Calculated properties

Ca and Ti co-doped wurtzite GaN (8.33% and 8.33% of cation sites, respectively), (0001) film, ε$_{xx}$ = ε$_{yy}$ = -2%, single SQS cell (Ga$_{40}$Ca$_{4}$Ti$_{4}$N$_{48}$), single ferroelectric domain by LDA (remark: the same calculation in r2SCAN+rVV10 missed its lab check) => effective piezoelectric coefficient d$_{33}$,f of a clamped film along the film normal 2.55 pm/V
w-GaN:In with In at 8.33% of cation sites, (0001) film, ε$_{xx}$ = ε$_{yy}$ = -2%, single SQS cell (Ga$_{44}$In$_{4}$N$_{48}$), single ferroelectric domain by r²SCAN (remark: the same calculation in r2SCAN+rVV10 missed its lab check) => effective piezoelectric coefficient d$_{33}$,f of a clamped film along the film normal 1.34 pm/V
Hf$_{0.5}$Zr$_{0.5}$O$_{2}$ in the polar orthorhombic Pca2_1 phase, single-domain (101) epitaxial film at +3% in-plane biaxial strain, single Hf$_{16}$Zr$_{16}$O$_{64}$ SQS, 1 ∥ long axis, 3 ∥ polarization defined relative to the fluorite phase by LDA (remark: not checked against measurements; functionals disagree widely) => effective piezoelectric coefficient d$_{33}$,f of a clamped film along the film normal -1.41 pm/V
w-AlN:Sc with Sc at 50% of cation sites, (0001) film, ε$_{xx}$ = ε$_{yy}$ = -1%, single SQS cell (Al$_{24}$Sc$_{24}$N$_{48}$), single ferroelectric domain by r²SCAN (remark: not checked against measurements) => effective piezoelectric coefficient d$_{33}$,f of a clamped film along the film normal 20.35 pm/V